Simulation summary

Crystal & Symmetry & System & Theory & Remark & Result \\
\hline
NaB12 & Fm-3m & (110) slab & DFT (r2SCAN) & - & surface energy σ 1.62 J m-2 \\
BaReOsB2 & I-4m2 & - & DFT (r2SCAN) & - & G 41 GPa; E 109 GPa \\
ZrV3O8 & Pc & temperature: 300, mass of: Zr, mass: 178.5 & Boltzmann equation in r²SCAN+U, with Zr's mass set to 178.5 & without scattering by spins & orientation-averaged phonon thermal conductivity at 300 K from the Boltzmann transport equation using r²SCAN+U and a modified mass for one element 4.24 W/(m·K); lattice thermal conductivity along the most conductive direction at 300 K from the Boltzmann transport equation (r2SCAN+U, atomic mass of one element changed) 4.74 W/(m·K); lowest directional κL at 300 K (r2SCAN+U, phonon BTE, one element's mass altered) 3.53 W/(m·K); ratio of κph in the most conductive direction to that in the least conductive at 300 K with one element assigned a different mass (BTE, r2SCAN with Hubbard U) 1.34; mean lattice thermal conductivity κl at 300 K with all elements monoisotopic and one assigned a different mass (Boltzmann transport, r2SCAN with a Hubbard U) 4.26 W/(m·K); a-axis phonon thermal conductivity κph at T = 300 K (Boltzmann transport, r2SCAN with Hubbard U, one element's mass artificially changed) 4.49 W/(m·K) \\
TlAl3Te5 & R32 & - & DFT (r2SCAN) & - & net magnetization 0.00 μ_B/atom \\